formula	case	theory	remark	substrate work function before coating [eV]
clean Al(111)	ordered monolayer of the phosphonic acid C4H11O3P (R-PO(OH)2 → RPO3* + H2, R = butyl), Γ = 3.63 molecules nm⁻², 1/cell	BEEF-vdW on rev-vdW-DF2 geometries	not checked against measurements	4.29
clean Ir(111)	ordered monolayer of the thiol C2H6S (R-SH → RS* + ½ H2, R = ethyl), Γ = 4.49 molecules nm⁻², 2/cell	r²SCAN+rVV10 on rev-vdW-DF2 geometries	not checked against measurements	5.64